DFT results

We ran r2SCAN on tetragonal PtPb4 [P4/nbm, tetragonal] and found that its avg. Bader vol. (Pt) is 24.7 Å³ and its avg. Bader vol. (Pb) is 28.3 Å³.

When tetragonal BaCu2GaSe4 [I-42m, tetragonal] is calculated with r2SCAN, the avg. Bader vol. (Ba) is 25.6 Å³, the avg. Bader vol. (Cu) is 17.0 Å³, the avg. Bader vol. (Ga) is 13.9 Å³ and the avg. Bader vol. (Se) is 29.9 Å³.

When monoclinic Mn2CrSe3S [Cm, monoclinic] is calculated with r2SCAN, the avg. Bader vol. (Mn) is 11.3 Å³, the avg. Bader vol. (Cr) is 10.4 Å³, the avg. Bader vol. (Se) is 26.9 Å³ and the avg. Bader vol. (S) is 24.9 Å³.

When orthorhombic Al4Sb2O9 [Pbam, orthorhombic] is calculated with r2SCAN, the avg. Bader vol. (Al) is 3.4 Å³, the avg. Bader vol. (Sb) is 18.4 Å³ and the avg. Bader vol. (O) is 13.9 Å³.

When triclinic C24H24Cu2N6O12 [P-1, triclinic] is calculated with r2SCAN+rVV10, the avg. Bader vol. (N) is 10.0 Å³, the avg. Bader vol. (H) is 4.8 Å³, the avg. Bader vol. (Cu) is 10.0 Å³, the avg. Bader vol. (C) is 9.4 Å³ and the avg. Bader vol. (O) is 15.4 Å³.

We ran r2SCAN+U on triclinic EuFeP2O7 [P-1, triclinic] and found that its avg. Bader vol. (Eu) is 18.0 Å³, its avg. Bader vol. (Fe) is 10.6 Å³, its avg. Bader vol. (P) is 2.8 Å³ and its avg. Bader vol. (O) is 14.3 Å³.

When monoclinic K2Mn3I8 [C2/m, monoclinic] is calculated with r2SCAN+U+rVV10, the avg. Bader vol. (K) is 22.5 Å³, the avg. Bader vol. (Mn) is 13.8 Å³ and the avg. Bader vol. (I) is 49.0 Å³.

When BaCaAg2P2 [P-3m1] is calculated with r2SCAN, the avg. Bader vol. (Ba) is 26.5 Å³, the avg. Bader vol. (Ca) is 13.6 Å³, the avg. Bader vol. (Ag) is 22.3 Å³ and the avg. Bader vol. (P) is 27.6 Å³.

We ran r2SCAN+rVV10 on Cs2AgBiCl6 double perovskite [Fm-3m, cubic] and found that its avg. Bader vol. (Cs) is 39.2 Å³, its avg. Bader vol. (Ag) is 18.0 Å³, its avg. Bader vol. (Bi) is 19.8 Å³ and its avg. Bader vol. (Cl) is 31.9 Å³.

We ran r2SCAN+U on cubic LaCu3O4 [Pm-3n, cubic] and found that its avg. Bader vol. (La) is 16.2 Å³, its avg. Bader vol. (Cu) is 11.4 Å³ and its avg. Bader vol. (O) is 11.3 Å³.

We ran r2SCAN+U+rVV10 on triclinic ZnMn3O10 [P-1, triclinic] and found that its avg. Bader vol. (Zn) is 10.2 Å³, its avg. Bader vol. (Mn) is 6.7 Å³ and its avg. Bader vol. (O) is 13.3 Å³.

We ran r2SCAN on hilgardite-type Pb2B5O9Br and found that its avg. Bader vol. (Pb) is 22.0 Å³, its avg. Bader vol. (B) is 1.3 Å³, its avg. Bader vol. (O) is 14.1 Å³ and its avg. Bader vol. (Br) is 35.0 Å³.

When tetragonal Ba2Fe2As4O11 [I4/mcm, tetragonal] is calculated with r2SCAN+U, the avg. Bader vol. (Ba) is 23.5 Å³, the avg. Bader vol. (Fe) is 9.3 Å³, the avg. Bader vol. (As) is 18.7 Å³ and the avg. Bader vol. (O) is 15.1 Å³.

We ran r2SCAN on orthorhombic Mg6Ir5Zn [Cmmm, orthorhombic] and found that its avg. Bader vol. (Mg) is 4.9 Å³, its avg. Bader vol. (Ir) is 26.4 Å³ and its avg. Bader vol. (Zn) is 17.8 Å³.

When tetragonal Ti3Co2Au [P4/mmm, tetragonal] is calculated with r2SCAN, the avg. Bader vol. (Ti) is 10.4 Å³, the avg. Bader vol. (Co) is 16.8 Å³ and the avg. Bader vol. (Au) is 22.5 Å³.

We ran r2SCAN on orthorhombic Mn6SiB2 [Immm, orthorhombic] and found that its avg. Bader vol. (Mn) is 10.5 Å³, its avg. Bader vol. (Si) is 13.9 Å³ and its avg. Bader vol. (B) is 8.6 Å³.

We ran r2SCAN on Ca2Ir2Zn3Ga [Cm] and found that its avg. Bader vol. (Ca) is 13.9 Å³, its avg. Bader vol. (Ir) is 26.3 Å³, its avg. Bader vol. (Zn) is 17.8 Å³ and its avg. Bader vol. (Ga) is 18.1 Å³.

When tetragonal NaCa2EuF8 [I4/mmm, tetragonal] is calculated with r2SCAN, the avg. Bader vol. (Na) is 8.1 Å³, the avg. Bader vol. (Ca) is 11.3 Å³, the avg. Bader vol. (Eu) is 14.4 Å³ and the avg. Bader vol. (F) is 14.6 Å³.

We ran r2SCAN on orthorhombic Cu2Au3Al [Cmmm, orthorhombic] and found that its avg. Bader vol. (Cu) is 11.1 Å³, its avg. Bader vol. (Au) is 20.4 Å³ and its avg. Bader vol. (Al) is 6.1 Å³.

When tetragonal YSbTe [P4/nmm, tetragonal] is calculated with r2SCAN+rVV10, the avg. Bader vol. (Y) is 16.2 Å³, the avg. Bader vol. (Sb) is 30.2 Å³ and the avg. Bader vol. (Te) is 37.4 Å³.

When tetragonal La2CoPt3As4 [P-4m2, tetragonal] is calculated with r2SCAN, the avg. Bader vol. (La) is 21.1 Å³, the avg. Bader vol. (Co) is 14.3 Å³, the avg. Bader vol. (Pt) is 21.5 Å³ and the avg. Bader vol. (As) is 18.0 Å³.

We ran r2SCAN+rVV10 on orthorhombic PTeCl9 [Ima2, orthorhombic] and found that its avg. Bader vol. (P) is 5.9 Å³, its avg. Bader vol. (Te) is 17.5 Å³ and its avg. Bader vol. (Cl) is 30.9 Å³.

We ran r2SCAN on tetragonal ordered Ba1.5Sr0.5Mg [P4/mmm, tetragonal] and found that its avg. Bader vol. (Ba) is 40.9 Å³, its avg. Bader vol. (Sr) is 66.7 Å³ and its avg. Bader vol. (Mg) is 51.5 Å³.

We ran r2SCAN on orthorhombic Mo2CoPt [Pmm2, orthorhombic] and found that its avg. Bader vol. (Mo) is 13.6 Å³, its avg. Bader vol. (Co) is 12.2 Å³ and its avg. Bader vol. (Pt) is 17.5 Å³.

We ran r2SCAN+rVV10 on Y6GeSe4 [Cmcm] and found that its avg. Bader vol. (Y) is 18.2 Å³, its avg. Bader vol. (Ge) is 38.1 Å³ and its avg. Bader vol. (Se) is 31.0 Å³.

When orthorhombic Y2Ag3Zn [Fmmm, orthorhombic] is calculated with r2SCAN, the avg. Bader vol. (Y) is 16.7 Å³, the avg. Bader vol. (Ag) is 25.0 Å³ and the avg. Bader vol. (Zn) is 20.1 Å³.

We ran r2SCAN on tetragonal LaPt2Ge3 [I4/mmm, tetragonal] and found that its avg. Bader vol. (La) is 20.8 Å³, its avg. Bader vol. (Pt) is 22.4 Å³ and its avg. Bader vol. (Ge) is 17.7 Å³.

When orthorhombic La2MgAlTe5 [Cmc2_1, orthorhombic] is calculated with r2SCAN+rVV10, the avg. Bader vol. (La) is 24.2 Å³, the avg. Bader vol. (Mg) is 6.9 Å³, the avg. Bader vol. (Al) is 8.5 Å³ and the avg. Bader vol. (Te) is 41.9 Å³.

When ZrPd2Zn [Pmmn] is calculated with r2SCAN, the avg. Bader vol. (Zr) is 13.1 Å³, the avg. Bader vol. (Pd) is 18.8 Å³ and the avg. Bader vol. (Zn) is 13.5 Å³.

We ran r2SCAN on tetragonal Ba2AuIn [P4/mmm, tetragonal] and found that its avg. Bader vol. (Ba) is 29.7 Å³, its avg. Bader vol. (Au) is 39.8 Å³ and its avg. Bader vol. (In) is 42.2 Å³.

When Mn2AsTe [P-6m2] is calculated with r2SCAN, the avg. Bader vol. (Mn) is 12.7 Å³, the avg. Bader vol. (As) is 26.2 Å³ and the avg. Bader vol. (Te) is 31.7 Å³.

When orthorhombic PtGeTe [Pbca, orthorhombic] is calculated with r2SCAN, the avg. Bader vol. (Pt) is 21.8 Å³, the avg. Bader vol. (Ge) is 16.2 Å³ and the avg. Bader vol. (Te) is 25.8 Å³.